First-principles data

- AsBaCaLuO₆ (P4/nmm, #129): MACE-MPA-0 (machine-learned potential) cell volume per atom 13.1 A^3/atom